DFT results

When SiH2CH3 adsorbed on Si-terminated tetragonal MoSi2(112) precovered with 3.6 (Cp) per nm² (1.65 nm² cell) is calculated with rev-vdW-DF2 (remark: the layer rearranges into a higher form than its reference, and a lower one may exist; the search may have missed a lower arrangement of the layer), the net charge of the adsorbed species by Bader analysis is -0.33 e, the Δφ on adsorption is -0.11 eV and the highest harmonic vibrational frequency of the adsorbate is 3085 cm-1.
When SiHCl2 on CoSi2(111), Si-terminated, precovered with iPr-amd (1.3 nm⁻²) (1.49 nm² cell, iPr-amd: N,N'-diisopropylacetamidinate) is calculated with rev-vdW-DF2, the net charge of the adsorbed species by Bader analysis is -0.28 e, the Δφ on adsorption is 0.12 eV and the highest harmonic vibrational frequency of the adsorbate is 2182 cm-1.
When Si2Cl6/Si-terminated Mo3Si(110) with an F precoverage of 14.8 nm⁻² (1.35 nm² cell) is calculated with rev-vdW-DF2 (remark: the surface itself rearranges; the layer rearranges into a lower form than its reference; may include a further rebuilding of the surface), the net charge of the adsorbed species by Bader analysis is 0.04 e, the Δφ on adsorption is -0.03 eV and the highest harmonic vibrational frequency of the adsorbate is 594 cm-1.
When (CH3)3CNH2 adsorbed on Ru(0001) precovered with 1.3 cod per nm² (1.59 nm² cell, cod: 1,5-cyclooctadiene) is calculated with rev-vdW-DF2, the net charge of the adsorbed species by Bader analysis is 0.05 e, the Δφ on adsorption is -0.41 eV and the highest harmonic vibrational frequency of the adsorbate is 3312 cm-1.